Computed values

Pb5Se4Te in I4/mmm
functional: WC
remark: doubtful: the gap is so narrow that the bands may be inverted
electron effective mass m*: 0.12 mₑ

orthorhombic Zn3PbSSe3 in Pmm2, no. 25
functional: r2SCAN meta-GGA
electron effective mass m*: 0.28 mₑ